Calculated properties

At the r²SCAN level, CuGaSeS in #24 shows a shortest Cu–S distance of 2.28 Å, a shortest Ga–S distance of 2.32 Å and a shortest Ga–Se distance of 2.41 Å.
At the r²SCAN level, Ca2PdNbO6 in #11 shows a shortest Nb–O distance of 1.96 Å, a shortest Pd–O distance of 2.04 Å and a shortest Ca–O distance of 2.29 Å.
At the r²SCAN level, La4YPd15 in #123 shows a dNN(Pd–Pd) of 2.89 Å, a shortest Y–Pd distance of 2.89 Å and a shortest La–Pd distance of 2.96 Å.
At the r2SCAN+rVV10 level, BaZnBi2 in #129 shows a shortest Zn–Bi distance of 2.84 Å, a dNN(Bi–Bi) of 3.26 Å and a shortest Ba–Bi distance of 3.56 Å.
According to r²SCAN, CoSnAs in #31 has a shortest Co–As distance of 2.32 Å and a shortest Co–Sn distance of 2.60 Å.
According to r²SCAN, V5Si4 in #92 has a shortest V–Si distance of 2.36 Å.
At the r²SCAN level, SrMgPdGa2 in #44 shows a shortest Pd–Ga distance of 2.52 Å, a shortest Mg–Pd distance of 2.62 Å and a shortest Sr–Ga distance of 3.33 Å.
At the r2SCAN+rVV10 level, Ra3Mg2As4 in C2/m shows a dNN(As–As) of 2.51 Å, a shortest Mg–As distance of 2.66 Å and a shortest Ra–As distance of 3.35 Å.
According to r²SCAN, WFeCo2 in #123 has a shortest Fe–Co distance of 2.53 Å and a shortest W–Co distance of 2.53 Å.
According to r²SCAN, Nb2Co5GaB2 in #127 has a shortest Co–B distance of 2.05 Å, a shortest Co–Ga distance of 2.48 Å and a shortest Nb–B distance of 2.49 Å.
At the r2SCAN+U+rVV10 level, Cs3Rb3MnCl8 in #166 shows a shortest Mn–Cl distance of 2.60 Å, a shortest Rb–Cl distance of 3.21 Å and a shortest Cs–Cl distance of 3.38 Å.
According to r²SCAN, Hf5Ga6 in Cmmm has a dNN(Ga–Ga) of 2.32 Å and a shortest Hf–Ga distance of 2.75 Å.